Compound & Space group & Theory & Bulk modulus [GPa] \\
\hline
triclinic NiGaMo$_2$O$_8$ & P1 & r2SCAN+U & 177 \\